When the (110) surface of Rb2NaNiF6 (Fm-3m) (11.8 Å film) is calculated with HSEsol (remark: doubtful: this k-mesh is coarse for a metal), the conduction band minimum below the vacuum level is 6.96 eV.

We ran optPBE-vdW on HgZnSeTe(110) (Pmn21, orthorhombic) (7.7 Å thick film) and found that its conduction band minimum below the vacuum level is 4.39 eV.

We ran r²SCAN+rVV10 on a 2D slab of CrSeBr (P3m1, trigonal) (3 ML) (remark: doubtful) and found that its conduction band minimum below the vacuum level is 4.02 eV.

When CdHgSSe(11-20) (P3m1, trigonal) (8.5 Å thick film) is calculated with PBEsol+D3(BJ), the conduction band minimum below the vacuum level is 4.55 eV.

We ran HSE06 on SrGeOSe2(100) (P212121, orthorhombic) (9.3 Å thick film) and found that its conduction band minimum below the vacuum level is 3.19 eV.

When RbCdInCl6(11-20) (P312, trigonal) (13.3 Å thick film) is calculated with N12, the conduction band minimum below the vacuum level is 3.98 eV.

We ran HISS on a 2D slab of MnPt2Se6 and found that its conduction band minimum below the vacuum level is 5.26 eV.

We ran LDA on HfFeGe(001) (P4/nmm, tetragonal) (6.2 Å thick film) and found that its conduction band minimum below the vacuum level is 3.44 eV.

When ordered Mg0.5Hg0.5S(010) (Cm, monoclinic) (4.1 Å thick film) is calculated with PBEsol, the conduction band minimum below the vacuum level is 3.96 eV.

We ran r2SCAN on RhAsTe(001) (P213, cubic) (6.2 Å thick film) and found that its conduction band minimum below the vacuum level is 4.55 eV.

When a neutral Ra vacancy in a sheet of RaGa2Br6 (36-atom cell) is calculated with PBEsol, the conduction band minimum below the vacuum level is 6.24 eV.

We ran HISS+SOC on In3BAs2Sb2(010) (Cm, monoclinic) (4.2 Å thick film) and found that its conduction band minimum below the vacuum level is 3.62 eV.